Formula & Space group & Case & Theory & Remark & Result \\
\hline
magnesium cadmium zinc selenide (MgCdZn$_{5}$Se$_{7}$) & R3m & - & r2SCAN+D3(BJ) & - & theoretical lowest direct bandgap 1.627 eV \\
SiSn & P6$_{3}$mc & -1% (0001) biaxial strain & GFN1-xTB (tight binding) & without LO-TO splitting & highest optical phonon frequency at Γ 366 cm-1 \\
Al$_{2}$B$_{4}$N$_{5}$Sb & R3 & - & HSE06 & - & theoretical lowest direct bandgap 3.637 eV \\
Pt10CuNi & Imm2 & - & HSE06 & - & net magnetic moment μ 0.5 μ_B/atom \\
molybdenum tantalum vanadium carbide (MoTa$_{2}$VC$_{2}$) & Pm & - & r2SCAN & - & average Mo-site bond length (3 nearest neighbors) 2.145 angstrom \\
hafnium selenide (HfSe) & P$\bar{6}$m2 & - & PBEsol & - & V/N 19 Å3/atom \\
Mn$_{2}$B$_{2}$Si & Cmmm & -1.6% (001) biaxial strain & HSE06 & - & mean density of states in a window of roughly ±0.2 eV centred on E$_{F}$ 0.187 states/eV per atom; energy difference ΔE with respect to the unstrained lattice 10.20 meV/atom; mean biaxial stress (tension positive) -12.72 GPa \\
MgZr6Sn & P-6m2 & - & HSE06 & - & theoretical energy gap 0.0 eV \\